InGaZnO4 (amorphous), O atom (bonded to 1 In, 1 Ga and 2 Zn; 3.89 Å from the defect) at interstitial H (charge -1; as a hydroxyl; nearest metals Ga at 2.5 Å, Ga at 2.7 Å, In at 2.8 Å, Ga at 3.2 Å and Zn at 3.2 Å) by LAK on r2SCAN geometries (remark: such values missed their lab check; a learned potential made the glass; it may ionize in a larger cell; metals trap two of the electrons, and in HSE06 such forms are almost never as stable as charge +1; includes a lasting rearrangement of the glass) -> quadrupole coupling C_Q of ¹⁷O 2.95 MHz